Computed values

Compound  Space group  Case  Theory  Remark  Result
BaBi2Pd2  P21/m  (010) surface plane, outermost layer BaBi2Pd2, subsurface BaBi2Pd2  r2SCAN+rVV10  -  work function φ 3.82 eV
MnSe4Ta  P2/m  -  r2SCAN+rVV10  -  E_exf per unit area 21.3 meV Å⁻²; E_exf 79 meV/atom; exfoliation energy E_exf referenced to a more stable stacking sequence 21.6 meV Å⁻²; single-layer electronic density of states at the Fermi energy 0.32 per eV per atom; work function of the layer 5.30 eV
C2La2N4O  C2/c  (100) surface plane, outermost layer N, subsurface C  DFT (r2SCAN)  -  γ_surf 0.53 J/m^2
beta-MoSi2  P6222  self-trapped hole  DFT (r2SCAN)  no self-trapped carrier was found  self-trapping energy 0.00 eV
alpha-quartz GeO2  P3121  Si on Ge's site next to a vacancy of O  PBE0  Si_Ge–v_O(+2) may not be converged  (2+/0) defect level above the top of the valence band 3.36 eV
Al2Ba3Ge2  Immm  neutral Ge monovacancy, Ge-rich  DFT (r2SCAN)  -  formation energy of the unrelaxed defect 2.83 eV
C3H4BN2Cl3  P-1  hole self-trapping  r2SCAN+rVV10  -  self-trapping energy 0.29 eV; Et − Ev 0.80 eV; distortion energy E_dist 0.51 eV
Ga4O8Si  C2/m  Si on the Ga site, site 4i at 0.46 0 0.28  DD-RSH-CAM  -  (+/0) defect level above the top of the valence band 6.28 eV; (+/0) defect level below the bottom of the conduction band 0.04 eV
monoclinic cobalt monogermanide  -  (510) surface plane, outermost layer Ge, subsurface Ge and 4 Co  DFT (r2SCAN)  -  work function φ 4.80 eV
B6GaO18ScSr6  R-3  (31-42) surface plane, outermost layer SrO (out of Sr2B3O4), subsurface half a layer of O, half a layer of O, SrB3O3 (out of Sr2B3O4) and SrO, from the bulk band edges  hybrid DFT (HSE06)  -  E_vac − E_VBM 6.74 eV
O8SnSrV2  C2/c  La replacing Sr  r2SCAN with HSE06 band edges  further charges may be stable  zero-phonon line for hole capture in charge state 0 3.71 eV; structural relaxation energy after a defect of charge 0 captures a hole 1.01 eV; mean energy of the phonons coupled to hole capture by a centre of charge 0 80 meV; lower bound on the HR factor for hole capture at charge 0 12.7; classical energy barrier for hole capture by multiphonon emission at charge 0 1.80 eV; peak emission energy Eem for hole capture at charge 0 (if radiative) 2.70 eV
V0.25Al0.75B2  P6/mmm  random alloy  DFT (r2SCAN)  -  mean separation between nearest-neighbor vanadium and boron atoms 2.36 Å; mean separation between nearest-neighbor aluminum and boron atoms 2.35 Å
ferroelectric strontium bismuth niobate  -  Bi on the Nb site  r2SCAN with HSE06 band edges  -  zero-phonon line for hole capture in charge state -2 1.94 eV; structural relaxation energy after a defect of charge -2 captures a hole 0.75 eV; mean energy of the phonons coupled to hole capture by a centre of charge -2 69 meV; lower bound on the HR factor for hole capture at charge -2 10.8; classical energy barrier for hole capture by multiphonon emission at charge -2 0.47 eV; peak emission energy Eem for hole capture at charge -2 (if radiative) 1.19 eV
Cs10P4PdS16  P42/mmc  migration of the Cs vacancy, ion charge: 1, path: the easiest  r2SCAN+rVV10 on a learned potential's paths  -  migration barrier Em 0.62 eV
Se4SnTe  C2/m  -  hybrid DFT (HSE06)  -  calculated 1L band gap 0.87 eV
GaAs  -  Li migration by the interstitial mechanism, zinc-blende, charge +1  DFT (r2SCAN)  -  ΔEm for three-dimensional migration 0.52 eV
ordered BeGe0.5Si0.5As2  I-4  P replacing Si, in the growth that favours it most  r2SCAN with HSE06 band edges  -  defect formation energy at mid-gap 0.95 eV
Ba2CrNbS6  C2/m  migration of the Ba vacancy, ion charge: 2, path: the easiest that leads in all three directions  r2SCAN on a learned potential's paths  -  3D migration barrier 2.61 eV
B2BaHfO6  R-3c  Al replacing Hf  r2SCAN with HSE06 band edges  further charges may be stable  zero-phonon energy for electron capture at a centre of charge 0 5.08 eV; Franck–Condon shift for electron capture at charge 0 1.33 eV; average phonon energy for electron capture in charge state 0 86 meV; configuration-coordinate crossing-point barrier for electron capture by the 0 charge state 2.64 eV; photoluminescence peak energy for radiative recombination of a conduction-band electron with the defect in charge state 0 3.75 eV; photoluminescence linewidth at 300 K for recombination of a conduction-band electron with the defect in charge state 0 0.83 eV
tellurium dioxide  C2/c  H in an interstitial position, in the growth that favours it most  r2SCAN+rVV10 with HSE06 band edges  -  ΔEf(q = +1) with the Fermi energy at the VBM -1.05 eV; ΔEf(q = 0) with the Fermi energy at the VBM 1.58 eV; ΔEf(q = -1) with the Fermi energy at the VBM 4.55 eV
cubic perovskite BaNbO3  -  (111) surface plane, outermost layer half a layer of Nb, subsurface BaO3  DFT (r2SCAN)  -  outward displacement of the outermost Nb atoms relative to the slab centre -0.44 Å
MnO6PtTe  P-31c  (0001) surface plane, outermost layer half a layer of Mn, subsurface 3 O  r2SCAN+U  -  γ_surf 0.75 J/m^2
AlMnSc  Imma  neutral Mn monovacancy, Mn-rich  DFT (r2SCAN)  -  defect formation energy 1.75 eV
X2-Y2SiO5  C2/c  Pm on Y's site, site 8f at 0.04 0.24 0.47, in the growth that favours it most  r2SCAN with HSE06 band edges  further charges may be stable  defect formation energy at mid-gap -0.04 eV